Calculated properties

DFT-HSE06 run on O vacancy in the interfacial region between Al2O3 and the As-terminated In0.5Ga0.5As(001) substrate, depth 1.8 Å into a-Al2O3 above interface 1, the upper In0.5Ga0.5As(001) face with As termination, bonded to 4 Al (remark: one site in one model; this method missed its lab check) finished: isotropic part of the 27Al hyperfine tensor at the atom with the largest spin, charge state -1 = 326.7 MHz